First-principles data

1. rhombohedral CuTaF$_6$ [R$\bar{3}$]: DFT-r2SCAN shear elastic modulus 9 GPa, Young's modulus 23 GPa
2. Ca3Bi4Cr2O19 [R-3]: r²SCAN+rVV10 shear elastic modulus 25 GPa, Young's modulus 65 GPa
3. triclinic Y$_8$SiTe$_7$Br$_2$ [P$\bar{1}$]: r²SCAN+rVV10 shear elastic modulus 30 GPa, Young's modulus 74 GPa
4. monoclinic Li$_2$BeGaAlS$_5$ [C2]: r²SCAN+rVV10 shear elastic modulus 30 GPa, Young's modulus 77 GPa
5. Be5CN2 [I-4m2]: DFT-r2SCAN shear elastic modulus 168 GPa, Young's modulus 394 GPa
6. orthorhombic Zn$_2$Ni$_{11}$O$_{13}$ [Immm]: r²SCAN+U shear elastic modulus 102 GPa, Young's modulus 263 GPa
7. Ag8Ru8O27 [C222]: DFT-r2SCAN shear elastic modulus 75 GPa, Young's modulus 192 GPa
8. triclinic ZnPt$_{11}$Sn$_{12}$Te$_{12}$ [P1]: r²SCAN+rVV10 shear elastic modulus 52 GPa, Young's modulus 134 GPa
9. trigonal NiGeTeO$_6$ [P$\bar{3}$1c]: r²SCAN+U shear elastic modulus 82 GPa, Young's modulus 211 GPa
10. AlIrI2Br4 [P-1]: r²SCAN+rVV10 shear elastic modulus 6 GPa, Young's modulus 14 GPa
11. orthorhombic CaPtGa$_2$ [Cmcm]: DFT-r2SCAN shear elastic modulus 35 GPa, Young's modulus 90 GPa
12. rhombohedral Zn$_3$W$_3$O$_8$ [R3m]: DFT-r2SCAN shear elastic modulus 78 GPa, Young's modulus 207 GPa
13. monoclinic ordered Sr$_{0.5}$Ca$_{0.5}$UO$_4$ [C2/m]: DFT-r2SCAN shear elastic modulus 60 GPa, Young's modulus 160 GPa
14. orthorhombic SrCaBN$_2$Cl [Pnma]: DFT-r2SCAN shear elastic modulus 26 GPa, Young's modulus 67 GPa
15. monoclinic Ba$_2$LaYPd$_4$ [Pm]: DFT-r2SCAN shear elastic modulus 17 GPa, Young's modulus 46 GPa
16. Mg2AsBr [I-42d]: DFT-r2SCAN shear elastic modulus 10 GPa, Young's modulus 27 GPa